DFT results

Crystal	System	Theory	Remark	Result
HfSiO4 glass	reaction Hf-O + HCl → Hf-Cl + H-O of one molecule with one Hf-O bond, at one 1.95 Å bond picked for a low product, with the attacked Hf bonded to 6 O, and the leaving O to 2 Hf at an angle of 107° to the bond, in the product	r2SCAN+rVV10	a learned potential made the glass; other bonds change too; the molecule splits at another bond first; the attacked bond doesn't fully break	attacked-Hf Bader charge 2.60 e; QTAIM charge of the leaving O atom -1.32 e; net Bader charge on the reacting molecule's Cl -0.67 e; net Bader charge on the transferring H 0.67 e
Hf2Si2O5N2 glass	reaction Hf-N + NH3 → Hf-NH2 + H-N of one molecule with one Hf-N bond, at one 2.01 Å bond picked for a low transition state and for a low product, with the attacked Hf bonded to 4 O and 2 N, and the leaving N to 2 Si and 1 Hf at angles of 121° and 138° to the bond, in the product	r2SCAN+rVV10	a learned potential made the glass; other bonds change too; the attacked bond doesn't fully break	attacked-Hf Bader charge 2.62 e; QTAIM charge of the leaving N atom -1.95 e; net Bader charge on the reacting molecule's N -1.42 e; net Bader charge on the transferring H 0.45 e
HfO2 glass	reaction Hf-O + CH3OH → Hf-OCH3 + H-O of one molecule with one Hf-O bond, TS for attack on Hf at one typical site: 2.2 Å bond, Hf with 8 O neighbors, leaving O with 3 Hf neighbors, angles to the bond 103° and 144°	r2SCAN+rVV10	a learned potential made the glass; other bonds change too; the attacked bond doesn't fully break	attacked-Hf Bader charge 2.65 e; QTAIM charge of the leaving O atom -1.34 e; net Bader charge on the reacting molecule's O -1.24 e; net Bader charge on the transferring H 0.64 e